Computed values

bare (0001) face of beta-Si3N4, N atom (bonded to 2 C and Si, and to Si of the surface; N-C 1.51 to 1.52 Å, N-Si 1.93 Å, N-surface Si 1.86 Å) of intact adsorbed SiH2(NEt2)2, θ = 0.67 nm⁻²
functional: HSE06 ΔSCF on r2SCAN+rVV10 geometries
remark: its lab check passed, but had no case like this; the surface is metastable, as it has a lower form; partly dissociated, with a bond stretched by over 18%; at best metastable, as a reacted form is lower
N 1s core ionization energy (relative to the vacuum level of the surface with no adsorbate, calibrated using one experimental peak): 405.24 eV
nitrogen 1s core-electron binding energy shift (ΔCEBE) from the same level in the substrate: 2.58 eV